DFT results

Zr₃TiCo₈ (R3m) by r2SCAN → plasma frequency ωp 2.86 eV, vF,rms 2.72 ×10⁵ m/s, ρ0 × λ 17.9 ×10⁻¹⁶ Ω m², smallest intraband plasma frequency 2.69 eV, ħω_p (max) 2.95 eV, product of resistivity and electron mean free path along the most favourable axis 16.9 ×10⁻¹⁶ Ω m²
Sc₄CoIn₃ (P4/mmm) by r2SCAN → interband ε2 averaged over 800–2500 nm 25
YSbO₄ (I4₁/a) by r2SCAN → 2p-projected electron count per O site in the occupied bands 5.0, DOS-weighted average of E − E_VBM over occupied O 2p states -1.93 eV
Y₂Pt₆B (P3̄m1) by r2SCAN → dip position in the reflection spectrum 550 nm, R at the reflectance dip 49 %